Q: What does rev-vdW-DF2 give for SiH2I adsorbed on Co/Si-terminated CoSi(100) precovered with 13.7 Si per nm² (1.17 nm² cell)?
A: The minimum Si-Si bond length between adsorbate and surface is 2.35 Å, the Si–H bond distance in the adsorbate is 1.49 Å and the Si–I bond distance in the adsorbate is 2.49 Å.

Task: estimate the rev-vdW-DF2 result for SiI<sub>2</sub> on the Si-terminated (110) surface of Mo<sub>3</sub>Si precovered with 14.8 N/nm² (supercell area of 1.35 nm²) (remark: the surface itself rearranges; the layer rearranges into a lower form than its reference; the layer has a lower arrangement that the search missed; may include a further rebuilding of the surface).
Answer: minimum Si-Si bond length between adsorbate and surface 2.47 Å, minimum adsorbate–surface Si–Mo distance 2.60 Å, minimum adsorbate–surface I–Mo distance 3.27 Å and max. I-Si bond length (adsorbate) 2.61 Å

Task: estimate the rev-vdW-DF2 result for SiH2Cl adsorbed on Si-terminated TaSi2(10-12) precovered with 6.5 I per nm² (1.53 nm² cell) (remark: an adsorbed state may be short-lived; the search may have missed a lower arrangement of the layer).
Answer: minimum Si-Si bond length between adsorbate and surface 2.27 Å, minimum adsorbate–surface Si–Ta distance 3.06 Å, minimum adsorbate–surface H–Ta distance 1.97 Å, max. Si-H bond length (adsorbate) 1.60 Å and Si–Cl bond distance in the adsorbate 2.09 Å

Task: estimate the rev-vdW-DF2 result for SiH<sub>3</sub>SiH<sub>2</sub> on Ru/Si-terminated CsCl-type RuSi(110) precovered with 14.4 Si atoms per square nanometre (supercell area of 0.97 nm²) (remark: the surface itself rearranges).
Answer: minimum Si-Si bond length between adsorbate and surface 2.36 Å, Si–H bond distance in the adsorbate 1.50 Å and length of the Si–Si bond in the adsorbed state 2.35 Å

Task: estimate the rev-vdW-DF2 result for SiH<sub>2</sub>I adsorbed on a silicon-terminated C54 TiSi<sub>2</sub>(111) surface already carrying 3.7 N(CH<sub>3</sub>)<sub>2</sub> per square nanometer (supercell area of 1.36 nm²).
Answer: minimum Si-Si bond length between adsorbate and surface 2.31 Å, minimum adsorbate–surface Si–Ti distance 2.75 Å, minimum adsorbate–surface H–Ti distance 1.98 Å, max. Si-H bond length (adsorbate) 1.60 Å and Si–I bond distance in the adsorbate 2.57 Å